Simulation summary

Within rev-vdW-DF2, SiHF3 on Co/Si-terminated CoSi2(110) (remark: this method missed its lab check) is found to have an adsorption energy (negative if bound) of -0.22 eV and a formation energy (against HF(g), SiH4(g) and H2(g)) of -4.13 eV.
Within r²SCAN+rVV10, SiH2(NHtBu)2 adsorbed on bare bixbyite Y2O3(111) (coverage 0.52 per nm², intact) (remark: not checked against measurements) is found to have an adsorption energy (negative if bound) of -2.31 eV.
Within rev-vdW-DF2//r²SCAN+rVV10, PH3 adsorbed on α-cristobalite SiO2(101) with 4.9 Cl per nm² (coverage 0.61 per nm², intact) (remark: not checked against measurements) is found to have an adsorption energy (negative if bound) of -0.19 eV.
Within rev-vdW-DF2, SiCl4 adsorbed on Ru/Si-terminated CsCl-type RuSi(110) precovered with 3.1 PF3 per nm² (0.97 nm² cell) (remark: this method missed its lab check on clean surfaces) is found to have an adsorption energy (negative if bound) of -0.45 eV and a change in adsorption energy from the clean surface (positive if weaker) of -0.03 eV.
SiHMe3 adsorbed on bare In0.5Ga0.5As(110) (coverage 0.69 per nm², intact) was studied in ωB97M-V//r²SCAN+rVV10 (remark: the same calculation in r2SCAN+rVV10 missed its lab check; the alloy is an ordered stand-in), where its adsorption energy (negative if bound) equals -0.73 eV.
Ni(CO)4 adsorbed on Ni-terminated δ-Ni2Si(100) (axes b < a < c) precovered with 5.7 CH3 per nm² (1.05 nm² cell) was studied in RPBE//rev-vdW-DF2 (remark: the same calculation in rev-vdW-DF2 missed its lab check on clean surfaces; the layer rearranges into a higher form than its reference, and a lower one may exist; it may split as it lands), where its adsorption energy (negative if bound) equals 0.21 eV.
WF6 adsorbed on 4H-SiC(000-1), with one H on each top C atom (coverage 1.02 per nm², intact) was studied in HSE06-D3//r²SCAN+rVV10 (remark: not checked against measurements; the program warned about an electronic state; the gap nearly closes, so it's sensitive to the cell and method), where its adsorption energy (negative if bound) equals -0.37 eV.
Within r²SCAN+rVV10//rev-vdW-DF2, Ni(PF3)4 adsorbed on Al/Ni-terminated NiAl(110) precovered with 1.8 PF3 per nm² (1.64 nm² cell) (remark: the same calculation in rev-vdW-DF2 missed its lab check on clean surfaces) is found to have an adsorption energy (negative if bound) of -0.67 eV and a change in adsorption energy from the clean surface (positive if weaker) of -0.15 eV.